Task: estimate the GGA-PBEsol result for TaWCo (P3m1).
Answer: DOS near EF (about ±0.2 eV) 1.183 states/eV per atom, mean magnitude of the group velocity on the Fermi surface 3.008 10⁵ m/s, spin polarization near EF -13.14 % and max. atomic spin moment ms 0.822 μ_B

Task: estimate the MACE-MPA-0 (machine-learned potential) result for Pb2TiRuO6 (I4/m).
Answer: cell volume per atom 13 Å³/atom